Calculated properties

## short-circuited TaC(111)/GaN(0001)/TaC(111) capacitor with a wurtzite film and C-terminated electrodes, monodomain film 8 cation layers thick, rock-salt-type TaC strained into registry with it
r2SCAN+rVV10 results
remark: not checked against measurements
mean bulk cation–anion polar displacement along the out-of-plane direction: 0.64 Å

## a shorted capacitor of tetragonal (P4mm) KNbO3 (001) between NbO2-ended SrNbO3(001) electrodes, 17 cation planes thick, ending in KO, cubic perovskite SrNbO3 strained to fit the film, abrupt single-domain model, polarity named as it started
r2SCAN+rVV10 results
remark: not checked against measurements
mean bulk cation–anion polar displacement along the out-of-plane direction: 0.14 Å

## short-circuited NbN(111)/Al0.75Y0.25N(0001)/NbN(111) capacitor with a wurtzite film and N-terminated electrodes, 8 cation layers thick, ordered alloy with minority cations in zigzag chains, rock-salt NbN strained to match the film, abrupt interfaces, single domain
r2SCAN+rVV10 results
remark: not checked against measurements
mean bulk cation–anion polar displacement along the out-of-plane direction: 0.57 Å

## ferroelectric Pca2_1 Hf0.5Zr0.5O2(001) film sandwiched between Zr(0001) electrodes under short-circuit conditions, cation-ordered monodomain film of 8 cation layers, hcp Zr electrodes strained to the film lattice, sharp interfaces, P relative to cubic fluorite
r2SCAN+rVV10 results
remark: not checked against measurements
mean bulk cation–anion polar displacement along the out-of-plane direction: 0.29 Å

## a shorted capacitor of polar (Pca21) HfO2 (001) between O-ended IrO2(100) electrodes, 8 cation planes thick, rutile IrO2 strained to fit the film, abrupt single-domain model, polarization counted from cubic fluorite
r2SCAN+rVV10 results
remark: not checked against measurements; the film became distorted at an interface
mean bulk cation–anion polar displacement along the out-of-plane direction: 0.29 Å

## a shorted capacitor of polar (Pca21) Hf0.5Zr0.5O2 (111) between Pt(111) electrodes, 6 cation planes thick, ordered alloy, fcc Pt strained to fit the film, abrupt single-domain model, polarization counted from cubic fluorite
r2SCAN+rVV10 results
remark: not checked against measurements
mean bulk cation–anion polar displacement along the out-of-plane direction: 0.17 Å

## short-circuited capacitor of orthorhombic Pca2_1 Hf0.5Zr0.5O2(001) with TaN(001) electrodes, single-domain ordered-alloy slab with 8 cation planes, rock-salt-structured TaN strained to match it, abrupt contacts, P = 0 for cubic fluorite
r2SCAN+rVV10 results
remark: not checked against measurements
mean bulk cation–anion polar displacement along the out-of-plane direction: 0.29 Å

## short-circuited Mo(110)/wurtzite Al0.75Sc0.25N(0001)/Mo(110) capacitor, 8 cation monolayers, alloy ordered with zigzag chains of the minor cation, misfit taken up by straining the bcc Mo, atomically abrupt interfaces, no domain walls
r2SCAN+rVV10 results
remark: not checked against measurements
mean bulk cation–anion polar displacement along the out-of-plane direction: 0.55 Å